Calculated properties

DFT-r2SCAN run on GaAs in F-43m, P substituting for As at the Ga core of a 90° Shockley partial, Burgers vector 1/6⟨112⟩, line along ⟨110⟩, glide plane (111), core structure: glide set, with the double-period reconstruction, one defect per 16.0 Å of line finished: distance between phosphorus and its closest atom in the bulk, charge 0 = 2.39 Å, net charge on the phosphorus atom from Löwdin population analysis, for the bulk defect with total charge 0 = -0.07 e, bulk defect relaxation volume (q = 0) = -5.4 Å3
DFT-r2SCAN run on GaSb in F-43m, P_Sb substitutional defect at a 30° Shockley partial with Sb core, Burgers vector 1/6⟨112⟩, line along ⟨110⟩, glide plane (111), core structure: glide set, with its core atoms paired along the line, one defect per 17.3 Å of line finished: distance between phosphorus and its closest atom in the bulk, charge 0 = 2.43 Å, net charge on the phosphorus atom from Löwdin population analysis, for the bulk defect with total charge 0 = -0.05 e, bulk defect relaxation volume (q = 0) = -19.8 Å3